## CeLaH2Cl4 [P-6m2, no. 187]
r2SCAN+rVV10 results
mean Bader basin volume (La): 19.5 Å³
mean Bader basin volume (Ce): 19.0 Å³
mean Bader basin volume (H): 8.0 Å³
mean Bader basin volume (Cl): 30.7 Å³